Calculated properties

With r²SCAN+rVV10, we obtain for Co on Mo's site in free-standing monolayer 2H-MoS2 (remark: not checked against measurements) a neutral defect formation energy referenced to hcp Co and bcc Mo of 4.21 eV.